Computed values

formula  symmetry  case  theory  remark  ²⁹Si isotropic hyperfine coupling constant [MHz]  anisotropic ²⁹Si hyperfine constant b (A∥ = a + 2b) [MHz]
diamond cubic Si  Fd-3m  Ag on Si's site next to interstitial H, charge -1, spin 1/2, about Cs symmetry, nucleus: Si with 4 Si at 2.36 to 2.37 Å, 2.36 Å from the atom with the most spin, mean of 2 alike  HSE06 hybrid DFT  not fully relaxed; the isotropic part lacks core polarization  -17.4  -3.71